DFT results

With HSE06 on r²SCAN geometries, we obtain for an In atom (with a share of the trapped electrons; neighbours O at 2.05, 2.13, 2.26 and 2.32 Å; nearest metal In at 2.76 Å; 2.5 Å from the defect) at interstitial H (charge -1; as a hydroxyl; nearest metals In at 2.5 Å, In at 2.5 Å, In at 2.8 Å, Zn at 2.8 Å and In at 3.0 Å) in amorphous phase of InGaZnO4 (270 K/ps quench) (remark: such values missed their lab check, which had only other elements; a learned potential made the glass; metals trap two of the electrons, and in HSE06 such forms are almost never as stable as charge +1) a quadrupole coupling C_Q of ¹¹⁵In of 286 MHz and a field-gradient asymmetry η of 0.83.